Al substituting for Si at the coincidence interface of Pnma NiSi(010) with Ta-terminated WC-type TaN(0001), one solute atom per 1.42 nm², matched at 5:19 surface cells, rotated by 7.4°, TaN strained by 3.5% and -3%
functional: DFT-r2SCAN
remark: not checked against measurements; an idealized interface, with no sites tried inside the TaN
solute segregation energy to the energetically preferred site from a substitutional site in bulk NiSi (negative if bound): -0.20 eV

Ru replacing Ni at the (111) twin boundary in NiSi with the MnP structure, replacing Ni at the most compressed boundary site, coverage of one solute atom per 1.14 nm²
functional: DFT-r2SCAN
remark: not checked against measurements
segregation energy E_seg (zero: solute substituting in bulk NiSi, negative: bound): 0.17 eV